| formula | space group | system | theory | remark | result |
|---|---|---|---|---|---|
| chalcopyrite CuInS$_{2}$ | I$\bar{4}$2d | sulfur vacancy defect, in the growth that favours it most | r2SCAN with HSE06 band edges | - | defect formation energy ΔH$_{D}$,q (q = 0, E$_{F}$ = E$_{V}$) 1.03 eV; defect formation energy ΔH$_{D}$,q (q = -1, E$_{F}$ = E$_{V}$) 2.64 eV |
| thortveitite (Sc$_{2}$Si$_{2}$O$_{7}$) | - | scandium self-interstitial | HSE06 | further charges may be stable | (+3/+2) level relative to the valence band maximum 3.62 eV; (+3/+2) level's depth below the conduction band minimum 2.77 eV; (+2/+1) level relative to the valence band maximum 4.83 eV; (+2/+1) level's depth below the conduction band minimum 1.56 eV |
| ternary skutterudite Ge$_{3}$Ir$_{2}$S$_{3}$ | R$\bar{3}$ | iridium vacancy defect, site 18f at 0.0 0.5 0.75 | r2SCAN with HSE06 band edges | further charges may be stable | (0/-1) level relative to the valence band maximum 0.27 eV; (0/-1) level's depth below the conduction band minimum 1.33 eV; (-1/-2) level relative to the valence band maximum 0.85 eV; (-1/-2) level's depth below the conduction band minimum 0.74 eV; (-2/-3) level relative to the valence band maximum 0.94 eV; (-2/-3) level's depth below the conduction band minimum 0.65 eV |
| ilmenite-type ZnSnO3 | R-3 | (10-17) surface, ending in O over ZnO and SnO | r2SCAN | - | outward shift δz of outer O atoms with respect to mid-slab -0.09 angstrom |
| Os$_{4}$Al$_{13}$ | C2/m | diffusion of interstitial aluminum, path: the easiest that leads in all three directions | r2SCAN on a learned potential's paths | - | energy barrier for 3D migration 1.36 eV |
| NbNi$_{4}$P$_{16}$ | C2/c | neutral nickel vacancy defect, site 8f at 0.25 0.06 0.13, Ni-rich | r2SCAN | - | ΔE$_{f}$ without atomic relaxation 3.25 eV; ΔM$_{tot}$ 0.0 Bohr magnetons |
| Si | - | substitutional zinc atom | HSE06 | - | total magnetic moment in charge state 0 2 Bohr magnetons; total magnetic moment in charge state -1 1 Bohr magnetons; total magnetic moment in charge state -2 0 Bohr magnetons |
| Hf$_{2}$Al | I4/mcm | neutral hafnium vacancy defect, Hf-rich | r2SCAN | - | ΔE$_{f}$ without atomic relaxation 4.18 eV |